Computed values

## polar orthorhombic (Pca21) Hf0.75Zr0.25O2 with Mg on 3.12% of the cation sites and compensating vacancies on 1.56% of the O sites, stress-free, one quasi-random Hf23Zr8MgO63 cell, uniform polarization reversal through the tetragonal structure
r2SCAN+rVV10 results
remark: not checked against measurements
energy barrier for polarization reversal: 57.7 meV per formula unit
energy offset of the reversed-polarization state from the starting state, without dopant migration: 9.2 meV per formula unit
half the switched polarization along c: 50.1 μC cm⁻²

## (Be, Ti)-codoped w-AlN with Be on 4.17% and Ti on 4.17% of cation sites, zero external stress, single Al44Be2Ti2N48 SQS cell, lowest-lying free (unconstrained) switching path found, 48-f.u. cell
PBEsol results
remark: not checked against measurements
energy barrier for polarization reversal: 81.6 meV per formula unit

## wurtzite GaN with Mg on 8.33% of the cation sites and Si on 8.33% of the cation sites, (0001) film at -2% biaxial strain, one quasi-random Ga40Mg4Si4N48 cell, uniform polarization reversal through the layered hexagonal structure
PBEsol results
remark: not checked against measurements
energy barrier for polarization reversal: 620.3 meV per formula unit
energy offset of the reversed-polarization state from the starting state, without dopant migration: 2.2 meV per formula unit
half the switched polarization along c: 142.9 μC cm⁻²

## (Mg, Ge)-codoped w-AlN with Mg on 25% and Ge on 25% of cation sites, zero external stress, single Al24Mg12Ge12N48 SQS cell, lowest-lying free (unconstrained) switching path found, 48-f.u. cell
r2SCAN results
remark: not checked against measurements
energy barrier for polarization reversal: 90.2 meV per formula unit

## wurtzite Al0.67Sc0.33N with 4.17% of the anions replaced by As, zero pressure, single Al32Sc16N46As2 SQS realization, uniform (no nucleation or domain walls) switching through the layered hexagonal structure
LDA results
remark: not checked against measurements
energy barrier for polarization reversal: 111.0 meV per formula unit
energy offset of the reversed-polarization state from the starting state, without dopant migration: 3.5 meV per formula unit
half the switched polarization along c: 110.3 μC cm⁻²

## gallium-doped ZrO2 in the polar Pca2_1 phase, Ga on 6.25% of cation sites with compensating V_O on 1.56% of O sites, (001) thin film, in-plane biaxial strain -2%, one Zr30Ga2O63 quasirandom supercell, homogeneous ferroelectric switching along the polar/spacer layer-exchange path
HSE06 on r2SCAN+rVV10 geometries results
remark: not checked against measurements; probably an upper bound
energy barrier for polarization reversal: 33.3 meV per formula unit

## lanthanum-doped HfO2 in the polar Pca2_1 phase, La on 6.25% of cation sites with compensating V_O on 1.56% of O sites, Hf30La2O63 SQS (one configuration), (111) film strained biaxially by -1%, collective polarization reversal, anions crossing the cation planes, Pbcm-mediated
r2SCAN+rVV10 results
remark: not checked against measurements
energy barrier for polarization reversal: 148.3 meV per formula unit
energy offset of the reversed-polarization state from the starting state, without dopant migration: 8.6 meV per formula unit
half the switched polarization along c: 65.3 μC cm⁻²
spontaneous polarization along the film normal: 38.4 μC cm⁻²

## polar orthorhombic Pca21 phase of ZrO2 codoped with nitrogen on 3.12% and hydrogen on 3.12% of the anion sites, tetragonal-phase-mediated homogeneous ferroelectric switching, Zr32O60N2H2 supercell, zero external stress
r2SCAN results
remark: not checked against measurements
energy barrier for polarization reversal: 35.3 meV per formula unit
energy offset of the reversed-polarization state from the starting state, without dopant migration: 0.0 meV per formula unit
half the switched polarization along c: 48.9 μC cm⁻²

## (Sr, Hf)-codoped w-AlN with Sr on 12.5% and Hf on 12.5% of cation sites, zero pressure, single Al36Sr6Hf6N48 SQS realization, uniform (no nucleation or domain walls) switching through the layered hexagonal structure
HSE06 on r2SCAN+rVV10 geometries results
remark: not checked against measurements
energy barrier for polarization reversal: 233.2 meV per formula unit

## polar o-ZrO2 with 12.5% of the cations replaced by Ti, Zr28Ti4O64 SQS (one configuration), (111) film strained biaxially by +2%, collective polarization reversal, anions crossing the cation planes, Pbcm-mediated
r2SCAN+rVV10 results
remark: not checked against measurements; the polar phase is strongly distorted
energy barrier for polarization reversal: 139.6 meV per formula unit
energy offset of the reversed-polarization state from the starting state, without dopant migration: 6.9 meV per formula unit
half the switched polarization along c: 83.9 μC cm⁻²
spontaneous polarization along the film normal: 48.0 μC cm⁻²

## scandium-doped HfO2 in the polar Pca2_1 phase, Sc on 6.25% of cation sites with compensating V_O on 1.56% of O sites, (111) epitaxial film, biaxial strain of -3%, alloy modelled by one Hf30Sc2O63 SQS, spatially uniform switching via a tetragonal structure
HSE06 on r2SCAN+rVV10 geometries results
remark: not checked against measurements
energy barrier for polarization reversal: 24.6 meV per formula unit

## w-GaN:In with In at 8.33% of cation sites, -3% biaxially strained (0001) film, disorder represented by a single Ga44In4N48 SQS, concerted polarization flip through the flat-layered hexagonal structure
r2SCAN results
remark: not checked against measurements
energy barrier for polarization reversal: 660.5 meV per formula unit
energy offset of the reversed-polarization state from the starting state, without dopant migration: 0.0 meV per formula unit
half the switched polarization along c: 143.5 μC cm⁻²

## polar orthorhombic (Pca21) Hf0.5Zr0.5O2 with Y on 3.12% of the cation sites and P on 3.12% of the cation sites, zero pressure, single Hf15Zr15YPO64 SQS realization, uniform (no nucleation or domain walls) switching through the tetragonal phase
LDA results
remark: not checked against measurements; probably an upper bound
energy barrier for polarization reversal: 23.2 meV per formula unit

## lutetium-doped HfO2 in the polar Pca2_1 phase, Lu on 6.25% of cation sites with compensating V_O on 1.56% of O sites, (001) epitaxial film, biaxial strain of -2%, alloy modelled by one Hf30Lu2O63 SQS, spatially uniform switching via a tetragonal structure
LDA results
remark: not checked against measurements
energy barrier for polarization reversal: 55.8 meV per formula unit
energy offset of the reversed-polarization state from the starting state, without dopant migration: 12.3 meV per formula unit
half the switched polarization along c: 57.1 μC cm⁻²

## wurtzite AlN with Zn on 4.17% of the cation sites and Sn on 4.17% of the cation sites, stress-free, one quasi-random Al44Zn2Sn2N48 cell, lowest unconstrained path found for polarization reversal in 48 formula units
LDA results
remark: not checked against measurements
energy barrier for polarization reversal: 92.7 meV per formula unit

## (Ca, Hf)-codoped w-Al0.67Sc0.33N with Ca on 8.33% and Hf on 8.33% of cation sites, zero pressure, single Al24Sc16Hf4Ca4N48 SQS realization, uniform (no nucleation or domain walls) switching through the layered hexagonal structure
PBEsol results
remark: not checked against measurements
energy barrier for polarization reversal: 25.2 meV per formula unit
energy offset of the reversed-polarization state from the starting state, without dopant migration: 9.4 meV per formula unit
half the switched polarization along c: 80.5 μC cm⁻²